Computed values

[r2SCAN] FrLuSe2 (space group R-3m), +1.6% biaxial strain in the (10-10) plane, other dimensions held (remark: without LO-TO splitting): ω_max(Γ) = 165 cm⁻¹
[optB88-vdW] LaPtZn (space group P-6m2) (remark: without LO-TO splitting): ω_max(Γ) = 210 cm⁻¹
[BEEF-vdW] Mg2Ga2S5 (space group P-3m1) (remark: without LO-TO splitting): ω_max(Γ) = 445 cm⁻¹
[PET-OMat-S (machine-learned potential)] Ba2SrMgZn2Se6 (space group C2/m) (remark: without LO-TO splitting): ω_max(Γ) = 224 cm⁻¹
[rigid-ion Morse (force field)] CaZrO3 (calcium zirconate) (space group R3c) (remark: without LO-TO splitting): ω_max(Γ) = 905 cm⁻¹
[PBEsol] NaLiHfF6 (space group P312) (remark: without LO-TO splitting): ω_max(Γ) = 578 cm⁻¹
[PBEsol] Hf2ZrN (space group Cmmm) (remark: without LO-TO splitting): ω_max(Γ) = 633 cm⁻¹
[PBEsol] L12 Ag3In, +5.4% shear strain between [110] and [001] (remark: without LO-TO splitting): ω_max(Γ) = 165 cm⁻¹
[PET-OMat-S (machine-learned potential)] Nb2VAlN2 (space group Imm2) (remark: without LO-TO splitting): ω_max(Γ) = 673 cm⁻¹
[CHGNet 0.3.0 (machine-learned potential)] NiRhF6 (space group R-3), on the lattice of ZnRhF6 (remark: without LO-TO splitting): ω_max(Γ) = 514 cm⁻¹
[PET-MAD-S 1.6 (machine-learned potential)] TaNbCuAl3 (space group R3m), -2% uniaxial strain along [1-100] (remark: without LO-TO splitting): ω_max(Γ) = 563 cm⁻¹
[HISS] NaIn3P2Te2 (space group P-4m2), -1% biaxial strain in the (001) plane (remark: without LO-TO splitting): ω_max(Γ) = 334 cm⁻¹